According to ωB97X-D3(BJ), gaseous IrS2⁺ (singlet, rearranged, cation of: iridium disulfide) (remark: a ground state's spin is unsure) has a shortest Ir-S distance of 2.194 Å and a S-Ir-S angle of 52 degrees.